TM gives WIr$_2$Al$_8$ (space group Immm, no. 71) a theoretical electronic band gap of 0.00 eV.
BEEF-vdW predicts that a two-dimensional crystal of ScSbSe$_3$ (space group P2$_1$/m, no. 11) (1L) has a conduction band minimum below the vacuum level of 4.85 eV.
DFT (PBEsol) gives Sc4P2SeS (space group C2/c) a mean atomic volume of 18.3 Å3/atom.
HSE06 hybrid DFT predicts that In2GaAlN4 (space group P-42m) has a theoretical widest gap in the density of states around E$_F$ of 1.909 eV and a theoretical energy of the lowest unoccupied state relative to the highest occupied state of 1.909 eV.
HSEsol predicts that the (1 0 0) HfGe$_2$BiO$_8$ surface (space group I$\bar{4}$m2, no. 119) (t$_{film}$ = 3.4 Å) (remark: doubtful) has an E$_{vac}$ − E$_F$ of 7.57 eV.
MACE-MPA-0 (machine-learned potential) gives Ca4PBr5 (space group C2/m) a mean atomic volume of 31.9 Å3/atom.
r2SCAN+D3(BJ) predicts that a two-dimensional crystal of HfPt$_4$S$_4$Se$_6$ (space group C2/m, no. 12) (layer count 2) has an ionisation energy of 5.65 eV.
DFT (PBEsol) gives a neutral missing tin atom (v$_{\mathrm{Sn}}$) in ScPtNiSn (space group F$\bar{4}$3m, no. 216) (cell size N$_{atoms}$ = 32) a DOS near E$_F$ (about ±0.4 eV) of 0.588 states/eV per atom.
HISS predicts that the (010) surface of Rb2CuTaSe4 (space group Fddd) (10.4 Å film) has a theoretical electronic band gap of 2.39 eV.
HISS gives neutral carbon in an interstitial position (C$_{\mathrm{i}}$) in La$_2$H$_5$ (space group I4$_1$/amd, no. 141) (cell size N$_{atoms}$ = 28) a DOS near E$_F$ (about ±0.4 eV) of 0.002 states/eV per atom.
PET-OMat-S (machine-learned potential) predicts that Co8Li3ZnGe4 (space group I4/mmm) has a G$_{VRH}$ of 68.15 GPa, a Hill-averaged Young's modulus of 170.8 GPa, a Γ-point frequency of the computational cell's topmost phonon branch of 467.4 cm⁻¹, a ΔH$_{mix}$ relative to Co$_2$ZnGe (P4/mmm) and Co$_2$LiGe (P4/mmm) of -26.34 meV per atom, a polycrystalline Poisson's ratio ν (Hill average) of 0.253 and a longitudinal sound velocity v$_l$ (polycrystalline) of 5.212 km s⁻¹.
HSE06 hybrid DFT predicts that neutral nitrogen in an interstitial position (N$_{\mathrm{i}}$) in SrCoSi (space group P4/nmm, no. 129) (cell size N$_{atoms}$ = 24) has a DOS near E$_F$ (about ±0.4 eV) of 0.366 states/eV per atom.
r2SCAN meta-GGA predicts that the (11$\bar{2}$0) La$_6$Co$_2$Pd surface (space group P$\bar{3}$1m, no. 162) (t$_{film}$ = 10.4 Å) has a surface energy of 0.79 J/m².
r2SCAN meta-GGA predicts that a neutral iron antisite on the nickel site (Fe$_{\mathrm{Ni}}$) in Fe$_5$Co$_2$Ni (space group I4/mmm, no. 139) (cell size N$_{atoms}$ = 32) has a DOS near E$_F$ (about ±0.4 eV) of 0.512 states/eV per atom, an electron spin polarization in an energy window around E$_F$ of -46.82 %, a total spin moment per cell of 75.44 Bohr magnetons and a largest local magnetic moment (spin contribution) of 2.931 Bohr magnetons.
DFT (PBEsol) predicts that BaRhAg$_2$In$_4$ (space group R$\bar{3}$m, no. 166) has a mean atomic volume of 23.6 Å3/atom.
SevenNet-l3i5 (machine-learned potential) gives Se substituting for O (site 4 of 6) in Ta2GeO6 (space group Cc) (1 in 24) a ΔE$_{sub}$ of 5.86 eV.
GW (G0W0@r2SCAN) gives InGaAlAs$_3$ (space group P3m1, no. 156) a theoretical min. direct gap of 1.078 eV.
HISS gives a film, in (101) orientation, of Sr$_2$Ag$_2$In (film thickness ~9 Å, plane indexed on the ordered lattice, Na replacing the outermost Sr atoms) an E$_{vac}$ − E$_F$ of 2.86 eV.
AM05 predicts that the (1 1 0) Sc$_4$PtIn$_3$ surface (space group P4/mmm, no. 123) (t$_{film}$ = 6.8 Å) has an E$_{vac}$ − E$_F$ of 3.34 eV.
r2SCAN+rVV10 predicts that manganese replacing zinc (Mn$_{\mathrm{Zn}}$) in orthorhombic zinc silicon nitride (substituted fraction x = 1/8) has a total spin moment per cell of 5 Bohr magnetons and a largest local magnetic moment (spin contribution) of 3.936 Bohr magnetons.
r2SCAN meta-GGA predicts that MoFe$_4$Pt (space group F$\bar{4}$3m, no. 216) (remark: doubtful) has a unit-cell edge length a of 6.743 Å.
r2SCAN+D3(BJ) gives the (0 0 1) Sc$_6$Ag$_5$Sn surface (space group Immm, no. 71) (t$_{film}$ = 21.7 Å) a surface energy of 1.55 J/m².
optPBE-vdW predicts that gold replacing ruthenium (Au$_{\mathrm{Ru}}$) in RuNi$_3$Al$_4$ (space group Cmmm, no. 65) (substituted fraction x = 1/4) has a ΔE$_{sub}$ of 1.18 eV.
LDA+U gives the (0 0 1) Co$_4$InO$_8$ surface (space group F$\bar{4}$3m, no. 216) (t$_{film}$ = 8.1 Å) a DOS near E$_F$ (about ±0.2 eV) of 0.304 states/eV per atom, an electron spin polarization in an energy window around E$_F$ of 99.99 % and a largest local magnetic moment (spin contribution) of 1.489 Bohr magnetons.